DFT results

[r²SCAN] (110) MgTi5Cr6Ge6 surface [Amm2, No. 38]: workfunction = 3.7 eV
[r²SCAN] GdNi2O4 [Fd-3m]: formation energy from the elements = -1.9 eV/atom
[r²SCAN] Sr2CaY2Fe2Nb2As2N6S [I4/mmm]: calculated band gap = 0.1 eV
[r2SCAN+U] KFePdF6 [I4/mmm, No. 139]: density = 3.84 g cm⁻³, energy relative to competing phases = 22 meV/atom
[r2SCAN+rVV10] MgZnBeS3 [Pna2_1, No. 33]: calculated band gap = 3.9 eV
[r2SCAN+rVV10] Li2MgAs2 [R-3m, No. 166]: calculated band gap = 0.0 eV
[r²SCAN] Ca3Fe4Cu2As6 [C2/m, No. 12]: net magnetization = 0.0 μ_B/atom
[a study of an altermagnet's splitting in HSE06 (with r2SCAN+rVV10's k-mesh correction)] CoMn2Br6 [Pnnm] (remark: from a coarse k-mesh): average altermagnetic splitting ⟨ΔE⟩ from HSE06 = 0.067 eV
[r²SCAN] FeCuGe [Pbcm, No. 57]: stabilisation energy of spiral magnetic order with respect to the lowest-energy collinear order = 0.0 meV per magnetic atom, spin-spiral rotation angle per unit length = 0 ° per nm, spin-spiral turn angle between the closest neighbors that turn, measured from collinear alignment = 0.00 degrees, fraction of the spin-twist energy cost canceled by competing exchange interactions = 0.00 %
[r²SCAN] Nb2MnAl5 [P4/nmm, No. 129], NM calculation: volume = 15 A^3/atom
[HSE06, with r2SCAN's spin-orbit correction] AgZn2InSe4 [I-42m, No. 121], light: sun, lifetime: 1, gap: HSE06, bands: hse06: calculated band-gap energy (Eg) in the PV cell = 1.44 eV
[r2SCAN+rVV10] W3Se5S5 [P1], (001) surface: surface energy = 0.1 J m-2
[GW (G0W0@r2SCAN)] As2TeS2 [Cmc21], start: r²SCAN: calculated band gap = 1.8 eV
[r²SCAN] Mn2Al5 [P6_3/mmc, No. 194]: site magnetic moment (max.) = 2.51 μB, saturation magnetisation μ_0M_s = 0.00 T, unsigned degree of spin polarisation at EF = 0.00 %, FM stabilisation energy against the most favourable competing order = -34 meV per magnetic atom
[diffusion Monte Carlo on cohesion (with LDA's fixed nodes, against r2SCAN)] YAlCO [P6_3mc, No. 186]: DMC correction to the cohesive energy = 0.06 eV/atom
[r²SCAN] Sn6Ge [R-3, No. 148]: formation energy from the elements = 0.0 eV/atom
[r²SCAN] (0001) LiZr2N3 surface [P-3m1, No. 164]: VBM depth below vacuum = 3.5 eV
[G0W0@r2SCAN, before the exciton] SrHgSb2O7 [Imma, No. 74]: calculated Eg (G0W0, no excitonic correction) = 3.23 eV
[r²SCAN] Ta2O2N [C222_1, No. 20]: formation energy from the elements = -2.1 eV/atom
[HSE] CuAlMo2N4 [R-3m, No. 166]: calculated smallest direct band-gap energy Eg,dir = 2.00 eV
[r²SCAN] RuCu3Si3 [C2/m, No. 12]: density = 7.00 g cm⁻³, energy relative to competing phases = 101 meV/atom, atomization energy per atom = 4.75 eV/atom, density of states at the Fermi level = 0.22 per eV per atom
[GGA-PBEsol] (103) MgV2Pd2 surface [I4/mmm, No. 139]: surface energy = 1.7 J m-2
[r²SCAN] Ni5Zn [Pmmn, No. 59]: volume = 11 A^3/atom
[r2SCAN+rVV10] V3Se5 [C2/m, No. 12]: net magnetization = 0.6 μ_B/atom